Simulation summary

freestanding ZrO2 membrane with (001) faces and 6 cation layers, derived from the polar oIII polymorph (Pca2_1), polar c axis, in-plane lattice parameters relaxed, as-cut surface areas, clean surfaces, faces labeled by the as-cut polarization / r2SCAN+rVV10 (remark: this method missed its lab check; the film left that phase as it relaxed, and what it became depends on the search) / interlayer relaxation between cation layers 1 and 2 relative to the bulk (numbered from the positive polar surface): -3.8 % / interlayer relaxation between cation layers 2 and 3 relative to the bulk (numbered from the positive polar surface): 12.8 % / interlayer relaxation between cation layers 3 and 4 relative to the bulk (numbered from the positive polar surface): -4.3 % / interlayer relaxation between cation layers 4 and 5 relative to the bulk (numbered from the positive polar surface): 12.8 % / interlayer relaxation between cation layers 5 and 6 relative to the bulk (numbered from the positive polar surface): -3.7 %